compound & space group & case & theory & result \\
\hline
CaAg$_2$S$_2$ & P$\bar{3}$m1 & (11$\bar{2}$0) slab, 4.1 Å thin film & HISS & electron affinity χ 2.97 eV \\
Hf$_2$TiN$_2$ & C2/m & - & optB88-vdW & N(E) within ~0.4 eV of E$_F$ 0.438 states/eV per atom \\